First-principles data

Crystal, Symmetry, Case, Theory, Result
Sc6In2N, Fm-3m, "biaxial ε_∥ = +3%, (111) plane", HSE12, density of states within about 0.2 eV of the Fermi level 0.706 states/eV per atom
LaZrPd6, P4/mmm, -0.75% uniaxial strain parallel to [100], HSE, density of states within about 0.2 eV of the Fermi level 0.160 states/eV per atom
Ni3Cu3Ga2, Pmmm, -1.5% biaxial strain in the (010) plane, GGA-PBEsol, "density of states within about 0.2 eV of the Fermi level 0.376 states/eV per atom; energy relative to the unstrained cell 4.015 meV/atom; mean in-plane stress, positive in tension -3.888 GPa"
ZrSnSe2Te2, P2/m, -, PBEsol+SOC, density of states within about 0.2 eV of the Fermi level 0.350 states/eV per atom
Re2MoTe6, C2/m, -, rev-vdW-DF2, density of states within about 0.2 eV of the Fermi level 0.564 states/eV per atom
BaPbTaNbO6, F-43m, -, SCAN+rVV10, density of states within about 0.2 eV of the Fermi level 0.325 states/eV per atom
WCo5, Cmmm, -, r²SCAN, density of states within about 0.2 eV of the Fermi level 0.869 states/eV per atom; spin polarisation near the Fermi level -41.46 %; largest spin moment on one atom 1.690 μB
Sr2CoAl, R3m, on the lattice of Sr2PdAl, r²SCAN, density of states within about 0.2 eV of the Fermi level 0.937 states/eV per atom; mean Fermi velocity 3.149 10⁵ m/s; shear modulus (Hill average) 7.45 GPa; Young's modulus (Hill average) 19.33 GPa; elastic constant C11 37.66 GPa; elastic constant C12 18.26 GPa
Ta5W4Al, P4/mmm, -, LDA, density of states within about 0.2 eV of the Fermi level 0.517 states/eV per atom
Hf3Rh2CoAl3, P-62m, -, MS-B86bl, density of states within about 0.2 eV of the Fermi level 0.662 states/eV per atom
Pt2MoS6, C2/m, -, rVV10, density of states within about 0.2 eV of the Fermi level 0.272 states/eV per atom; spin polarisation near the Fermi level 68.94 %; largest spin moment on one atom 1.279 μB
Ni2Cu7, Immm, -, GGA-PBEsol, density of states within about 0.2 eV of the Fermi level 0.707 states/eV per atom; shear modulus (Hill average) 66.81 GPa; Young's modulus (Hill average) 178.6 GPa; Poisson's ratio (Hill average) 0.337; longitudinal speed of sound in a polycrystal 5.380 km/s; transverse speed of sound in a polycrystal 2.669 km/s